First-principles data

Within PBEsol on r²SCAN+rVV10 geometries, a rutile TiO2 supercell (16 formula units) with 1 Sb substituting for Ti and 1 N for O (lowest arrangement found, stress-free, space group Fmm2, the ideal rutile cell's axes a ≤ b) (remark: not checked against measurements) is found to have a ⟨Z*aa⟩ of Ti of 6.08 e, a bb component of the Born effective charge tensor averaged over Ti sites of 6.08 e, a mean Z*cc(Ti) of 7.52 e, a ⟨Z*aa⟩ of Sb of 5.87 e, a bb component of the Born effective charge tensor averaged over Sb sites of 5.87 e and a mean Z*cc(Sb) of 5.91 e.